Calculated properties

PBEsol+D3(BJ) predicts that H replacing O (site 4 of 4) in andalusite (Al2SiO5) (on 1 of 20 sublattice sites) has a total spin moment per cell of 0.999 μB and a maximum local spin moment of 0.100 μB.
DFT-PBEsol gives the neutral Hf vacancy in Fe2HfGe [Fm-3m, cubic] (calculated in a cell of 32 atoms) (remark: doubtful: the moment doesn't fit the electron count, so bands are partly filled on this k-mesh) a total spin moment per cell of 3.774 μB and a maximum local spin moment of 0.608 μB.
mBJ predicts that a neutral Li interstitial in SrGeN2 [P21/c, monoclinic] (calculated in a cell of 32 atoms) has a total spin moment per cell of 1 μB and a maximum local spin moment of 0.248 μB.
vdW-DF2 predicts that Ag replacing Ir in IrSr4O6 [R-3c, rhombohedral] (on 1 of 4 sublattice sites) (remark: doubtful: the moment doesn't fit the electron count, so bands are partly filled on this k-mesh) has a total spin moment per cell of 4.209 μB and a maximum local spin moment of 0.794 μB.
r2SCAN+D3(BJ) gives Ge substituting for Ga (site 3 of 4) in CdGa5Al5O16 [Cm] (1 in 5) (remark: doubtful: the moment doesn't fit the electron count, so bands are partly filled on this k-mesh) a total spin moment per cell of 0.875 μB and a maximum local spin moment of 0.206 μB.
DFT-PBEsol gives the neutral S vacancy (next to 1 Mg and 3 Y) in CrY3Mg2S8 [R-3m, rhombohedral] (calculated in a cell of 28 atoms) a total spin moment per cell of 6 μB and a maximum local spin moment of 2.820 μB.
DFT-HSE06 gives Bi substituting for Hf in tetragonal SrHfO3 [I4/mcm] (1 in 8) (remark: doubtful) a total spin moment per cell of 0.500 μB and a maximum local spin moment of 0.094 μB.
DFT (LDA) predicts that Ga13Pb2As12Sb3 [Cm] (far pair) has a total spin moment per cell of 0.000 μB and a maximum local spin moment of 0.000 μB.
BEEF-vdW gives a neutral Cu interstitial in magnesium molybdate [Cmcm, orthorhombic] (calculated in a cell of 36 atoms) a total spin moment per cell of 1 μB and a maximum local spin moment of 0.672 μB.
HSE12s gives Co replacing Mn (6-fold site) in NiMn5S8 [I-4m2, tetragonal] (on 1 of 10 sublattice sites) a total spin moment per cell of 14 μB and a maximum local spin moment of 4.128 μB.
r2SCAN-L predicts that C replacing N in TaSrNO2 [I4cm, tetragonal] (on 1 of 8 sublattice sites) has a total spin moment per cell of 1 μB and a maximum local spin moment of 0.318 μB.
DFT-PBEsol predicts that a neutral Mg vacancy in CsMgAgS2 [Cmme] (30-atom cell) (remark: doubtful: the moment doesn't fit the electron count, so bands are partly filled on this k-mesh) has a total spin moment per cell of 1.666 μB and a maximum local spin moment of 0.221 μB.
r2SCAN+D4 predicts that the neutral Cd vacancy in Zn2Cd3MgO6 [R3, rhombohedral] (calculated in a cell of 24 atoms) has a total spin moment per cell of 2 μB and a maximum local spin moment of 0.454 μB.
DFT-PBEsol predicts that the neutral Gd vacancy in GdCsS2 [R-3m, rhombohedral] (calculated in a cell of 28 atoms) has a total spin moment per cell of 39 μB and a maximum local spin moment of 6.904 μB.
DFT-PBEsol predicts that Ti replacing Sc in CdSc2Se4 [I41/amd, tetragonal] (on 1 of 8 sublattice sites) (remark: doubtful: the moment doesn't fit the electron count, so bands are partly filled on this k-mesh) has a total spin moment per cell of 0.889 μB and a maximum local spin moment of 0.616 μB.
DFT (LDA) gives Cd replacing Ag in potassium tetrafluoroargentate [I4/mcm, tetragonal] (on 1 of 4 sublattice sites) a total spin moment per cell of 1 μB and a maximum local spin moment of 0.221 μB.